| compound | symmetry | system | theory | H adsorption energy (HSE06) [eV] |
|---|---|---|---|---|
| Zr4Zn2N | Fd-3m | (111) slab | the study of adsorption in HSE06 (starting from r²SCAN's structures) | -1.47 |